Computed values

CoNi4Zn3 (P4/mmm) was studied in r²SCAN, where its minimum cobalt–nickel bond distance d_min equals 2.44 Å and its minimum nickel–zinc bond distance d_min equals 2.49 Å.
Within r²SCAN, monoclinic Mg₈NiPt₂ (C2/m, No. 12) is found to have a minimum magnesium–nickel bond distance d_min of 2.62 Å and a minimum magnesium–platinum bond distance d_min of 2.66 Å.